Computed values

rhombohedral In₂Ga₅Sb₇ (R3m, No. 160) by PET-OMat-S+D3(BJ) (machine-learned potential) => lowest optical phonon at the zone centre (negative if imaginary) 22.25 cm⁻¹
triclinic C₆H₁₂N₂PdS₄ (P1̄, No. 2), at 4.5 GPa by PET-OMat-S+D3(BJ) (machine-learned potential) => volume 9.1 Å³ per atom